PBEsol predicts that the Pt_Ni defect in Ni4RhSc (F-43m, No. 216) (site fraction 1/16) has a near-Fermi-level density of states (DOS, window half-width ≈ 0.4 eV) of 1.541 states/eV per atom, a spin polarisation in the vicinity of the Fermi level of -18.80 %, a total spin magnetic moment of the cell of 5.285 μB and a highest spin moment of any atom of 0.312 μB. SevenNet-0 (machine-learned potential) gives PbSn5O8 (P2/m, No. 10) (remark: doubtful: it relaxed to a cell whose proportions differ from the given one's by over 8%) a bulk modulus B_0 of 49 GPa. PBEsol predicts that the Al_In defect (site 2 of 4) in Ga3In4P3Sb4 (P1, No. 1) (site fraction 1/8) has a substitution energy E_sub of -0.24 eV. r²SCAN+rVV10 gives a (1 1 0)-oriented surface of FeMnTa2 (Fm-3m, No. 225) (6.4 Å thick layer) (remark: doubtful: it includes the strain energy of another functional's geometry) an E_surf of 2.99 J m-2. PBEsol predicts that a (0 0 1)-oriented surface of CuCo6Ti5 (Immm, No. 71) (18.1 Å thick layer) has an E_surf of 2.32 J m-2. PBEsol gives a neutral O interstitial in La5Ru2Sn (Fmmm) (32-atom cell, from the pure elements) a formation energy E_f of -5.18 eV. HSE06 gives a neutral Al vacancy (next to 1 As and 3 P) in Ga2AlPAs2 (P3m1) (48-atom cell) (remark: doubtful: the moment doesn't fit the electron count, so bands are partly filled on this k-mesh) a calculated max. energy gap near E_F of 0.642 eV, a calculated HOMO-LUMO gap of 0.000 eV, a total spin magnetic moment of the cell of 1.5 μB and a highest spin moment of any atom of 0.238 μB. PET-OMat-S (machine-learned potential) gives the neutral V_Mn defect (next to 10 Mn and 2 Si) in Mn5Si (P-62m, No. 189) (Mn-rich case, periodic cell with 36 atoms) a formation energy E_f of 1.71 eV. PBEsol gives Na substituting for Ge in ilmenite-type ZnGeO3 (R-3) (1 in 8) a total spin magnetic moment of the cell of 3 μB and a highest spin moment of any atom of 0.300 μB. HSE06 predicts that the P_O defect in a sheet of HPbOI (doped with 16.7% phosphorus) has an electron affinity (EA) of 5.02 eV. HSE06 gives the Zn_Ca defect in Cu2CaO3 (Pmmn, No. 59) (site fraction 1/8) (remark: doubtful: the cell isn't fully relaxed) a near-Fermi-level density of states (DOS, window half-width ≈ 0.4 eV) of 0.112 states/eV per atom. HSE06 predicts that Ru substituting for Rh in Hf3RhCu2Al3 (P31m) (1 in 6) has a substitution energy E_sub of 1.07 eV. PBEsol predicts that a neutral Al vacancy (next to 4 Al, 2 Ir and 8 Sc) in Sc4IrAl3 (Pmmm) (32-atom cell) has a near-Fermi-level density of states (DOS, window half-width ≈ 0.4 eV) of 0.482 states/eV per atom. HSE06 gives a (1 0 0)-oriented surface of AgMgSr6 (I4/mmm, No. 139) (11.4 Å thick layer) (remark: doubtful: it includes the strain energy of another functional's geometry) an E_surf of 0.37 J m-2. PBEsol gives a (10-11)-oriented surface of GeSb2Se2Te2 (R-3m, No. 166) (10.6 Å thick layer) (remark: doubtful: the gap is so narrow that the bands may be crossed or inverted) a calculated bandgap of 0.04 eV. r2SCAN predicts that W3Te4 (R-3, No. 148) has a ΔH_f of -0.07 eV per atom.